Computed values

Ga2AlPAs2 in I-4m2, No. 119, +1% biaxial strain in the (001) plane
functional: HSE06@PBE
theoretical VBM–CBM gap: 1.67 eV

Ga3AlN4 in Cm, -2% biaxial strain in the (010) plane
functional: HSE06@PBE
theoretical VBM–CBM gap: 3.66 eV
experiment: Al0.25Ga0.75N (alloy, amorphous): optical gap 4.1 eV (film, from transmission cutoff near 300 nm, UV-visible transmission)

cubic CaTiO3 in Pm-3m, started as Pm-3m
functional: PBEsol
theoretical VBM–CBM gap: 1.82 eV
experiment: CaTiO3 (Pnma): band gap 3.5 eV (powder)

ordered Cd0.2Hg0.4Zn0.4S in Imm2, No. 44
functional: r2SCAN
theoretical VBM–CBM gap: 0.99 eV